According to r2SCAN, BaTbAgTe$_3$ (space group Cmcm) has an E$_{form}$ of -1.50 eV/atom.
According to r2SCAN, cubic GaMo$_4$S$_8$ has an E$_{form}$ of -0.93 eV/atom.
As measured, LaSi2 (I41/amd) has a formation enthalpy of -44.4 kcal/mol (298 K). At the PBEsol level, alpha-ThSi2-type LaSi$_2$ shows an E$_{form}$ of -0.73 eV/atom.
According to r2SCAN+U+rVV10, CuCoO$_2$ (space group P6$_3$/mmc) has an E$_{form}$ of -1.04 eV/atom.
According to r2SCAN, NaAg$_7$(P$_2$O$_7$)$_4$ (space group C2) has an E$_{form}$ of -1.63 eV/atom.
According to r2SCAN+rVV10, orthorhombic WP$_2$ (NSP calculation) has an E$_{form}$ of -0.42 eV/atom.
At the r2SCAN level, Sc$_3$AsTe$_3$ (space group I4$_1$32) shows an E$_{form}$ of -1.46 eV/atom.
At the r2SCAN level, LiHf$_3$As$_4$ (space group P2/c) shows an E$_{form}$ of -1.07 eV/atom.
At the PBE0 level, Ba$_{15}$YbO$_4$F$_{24}$ (space group Cm) shows an E$_{form}$ of -3.77 eV/atom.
At the r2SCAN+rVV10 level, TlGaF$_6$ (space group R-3) shows an E$_{form}$ of -2.48 eV/atom.
At the r2SCAN level, Be7Al8ReSi8N24 (space group P1) shows an E$_{form}$ of -1.27 eV/atom.
According to r2SCAN, Hf$_2$Mo$_2$C$_3$ (space group C2/m) has an E$_{form}$ of -0.63 eV/atom.